[PBE0@PBE] wurtzite LiF (space group P63mc), +2% biaxial strain in the (0001) plane: calculated VBM–CBM gap = 10.51 eV; vs measured: unstrained LiF (Fm-3m): band gap = 13.6 eV (direct, at zone centre)
[RPBE] intermetallic Ag₂InSn (space group P3m1), +2% biaxial (0001) strain at constant perpendicular cell length: calculated VBM–CBM gap = 0.00 eV
[HSE06@PBE] ordered Sn₀.₅Ge₀.₅O₂ (space group R3̄m): calculated VBM–CBM gap = 3.96 eV
[HSE06] CsCl-type thallium(I) iodide (space group Pm3̄m): calculated VBM–CBM gap = 2.06 eV; vs measured: TlI (Cmcm): band gap = 2.79 eV